DFT results

Q: What does HSE06 give for the (001) surface of Pb2O3 (P21/c) (10.8 Å film)?
A: The surface energy is 0.62 J m⁻².

Q: What does PBEsol give for the (001) surface of Ca₂PtAs₂ (calcium platinum arsenide) (C2/m) (slab thickness = 9.6 Å)?
A: The surface energy is 0.63 J m⁻².

Q: What does HSE06 give for the (100) surface of Sc₂Te (scandium telluride) (C2/m) (slab thickness = 7.5 Å) (remark: doubtful: it includes the strain energy of another functional's geometry)?
A: The surface energy is 0.61 J m⁻².

Task: estimate the PET-MAD-S 1.6 (machine-learned potential) result for the (11-20) surface of HfTiPd₄Al₂ intermetallic (P-6m2) (slab thickness = 4.2 Å).
Answer: surface energy 1.81 J m⁻²

Task: estimate the HISS result for the (110) surface of Cs₂RbFeF₆ (cesium rubidium iron fluoride) (Fm-3m) (slab thickness = 6.5 Å) (remark: doubtful: it includes the strain energy of another functional's geometry).
Answer: surface energy 0.27 J m⁻²

Task: estimate the r2SCAN result for the (10-10) surface of ScZn₂ intermetallic (P6₃/mmc) (slab thickness = 13.5 Å).
Answer: surface energy 1.37 J m⁻²

Task: estimate the HSE06 result for the (100) surface of Sc2ZrIn (I4/mmm) (10.9 Å film) (remark: doubtful: it includes the strain energy of another functional's geometry).
Answer: surface energy 1.43 J m⁻²

Task: estimate the r2SCAN+rVV10 result for the (0001) surface of Co3PtNi3 (P63/m) (10.2 Å film).
Answer: surface energy 2.40 J m⁻²

Task: estimate the r2SCAN result for the (001) surface of Ni₂HfSi (nickel hafnium silicide) (Pmma) (slab thickness = 6.0 Å).
Answer: surface energy 2.64 J m⁻²

Q: What does r2SCAN+SOC give for the AcAt₃ (0001) surface (P6₃/m) (slab thickness = 7.4 Å) (remark: doubtful: it includes the strain energy of another functional's geometry)?
A: The surface energy is 0.26 J m⁻².

Task: estimate the PET-OMat-S (machine-learned potential) result for the (11-20) surface of Sc₄Ag₂CuAl intermetallic (R-3m) (slab thickness = 7.1 Å).
Answer: surface energy 1.13 J m⁻²

Task: estimate the PBEsol result for the (010) surface of ScIrO4 (P21/c) (7.6 Å film).
Answer: surface energy 1.61 J m⁻²

Task: estimate the LDA result for the marcasite-type osmium ditelluride (010) surface (slab thickness = 12.8 Å) (remark: doubtful: it includes the strain energy of another functional's geometry).
Answer: surface energy 1.36 J m⁻²

Task: estimate the PET-MAD-S 1.6 (machine-learned potential) result for the (110) surface of Na₂AgCl₃ (sodium silver chloride) (I4/mmm) (slab thickness = 11.1 Å).
Answer: surface energy 0.20 J m⁻²

Task: estimate the HSE12 result for the (100) surface of LaAg₂Sn₂ intermetallic (I4/mmm) (slab thickness = 6.8 Å) (remark: doubtful: it includes the strain energy of another functional's geometry).
Answer: surface energy 1.08 J m⁻²

Q: What does SevenNet-l3i5 (machine-learned potential) give for the Ta₃GeSi₅ (001) surface (C2) (slab thickness = 19.8 Å)?
A: The surface energy is 1.70 J m⁻².

Task: estimate the r2SCAN+rVV10 result for the (110) surface of TiMnPtAl intermetallic (F-43m) (slab thickness = 4.2 Å) (remark: doubtful).
Answer: surface energy 1.91 J m⁻²

Task: estimate the PBEsol result for the (001) surface of Nb₂V₂C₃ (niobium vanadium carbide) (C2/m) (slab thickness = 14.9 Å).
Answer: surface energy 2.55 J m⁻²

Q: What does WC give for the (110) surface of B2 VRu (Pm-3m) (10.5 Å film) (remark: doubtful: it includes the strain energy of another functional's geometry)?
A: The surface energy is 2.55 J m⁻².

Task: estimate the HSE06 result for the (100) surface of Na3CrO4 (I-42m) (12.5 Å film) (remark: doubtful: it includes the strain energy of another functional's geometry).
Answer: surface energy 0.80 J m⁻²

Task: estimate the HSEsol result for the (10-10) surface of Y4Zn3Al (R-3m) (7.2 Å film) (remark: doubtful: it includes the strain energy of another functional's geometry).
Answer: surface energy 1.40 J m⁻²

Q: What does r2SCAN give for the (100) surface of VCr7 (I4/mmm) (8.0 Å film)?
A: The surface energy is 3.53 J m⁻².

Q: What does HSE06 give for the (100) surface of Ga5P4As (I-4m2) (3.9 Å film)?
A: The surface energy is 0.62 J m⁻².

Task: estimate the optB88-vdW result for the (110) surface of Sc₄TiN₅ (scandium titanium nitride) (I4/mmm) (slab thickness = 4.4 Å) (remark: doubtful: it includes the strain energy of another functional's geometry).
Answer: surface energy 1.51 J m⁻²